Calculated properties

Task: estimate the r²SCAN result for Sc3GaC in Pm-3m.
Answer: shear modulus of elasticity 94 GPa and Young's modulus (Y) 218 GPa

Q: What does r2SCAN+rVV10 give for K2Sn2S3(301) surface in I213?
A: The surface energy is 0.29 J/m^2.